Simulation summary

| Compound | Symmetry | Case | Method | Total spin moment ms of the cell [Bohr magnetons] | Maximum local spin moment [Bohr magnetons] |
|---|---|---|---|---|---|
| B20 FeSi | - | substitutional sodium impurity at the iron site, on 1 of 16 sublattice sites | DFT-PBEsol | 0.941 | 0.150 |
| BiInMn2O6 | R3 | Co substituting for Mn (site 1 of 2), 1 in 8 | TM | 28 | 3.924 |
| KMo2O2Cl7 | C2/c | Se substituting for Cl (site 4 of 4), 1 in 14 | TM | 2.998 | 0.808 |
| KCl | - | substitutional oxygen impurity at the chlorine site, with 12.5% oxygen | DFT-r2SCAN | 1 | 0.783 |